| compound | case | functional | remark | r(C···H) of the scissile bond in the transition structure [angstrom] | imaginary frequency of the transition state (magnitude, rigid slab) [1/cm] | total net Bader charge of the adsorbed species in the TS geometry [e] | change in forward activation energy on including zero-point energy [eV] |
|---|---|---|---|---|---|---|---|
| the reaction Ru(cymene)(chd)* → Ru(cyclo[C(CH(CH3)2)CHCHC(CH2)CHCH])(chd)* + H* on Ru(0001) precovered with 10.1 H per nm² | 1.59 nm² cell, chd: 1,3-cyclohexadiene, cymene: p-cymene | rev-vdW-DF2 | the search may have missed a lower arrangement of the layer | 1.43 | 867 | -0.09 | -0.12 |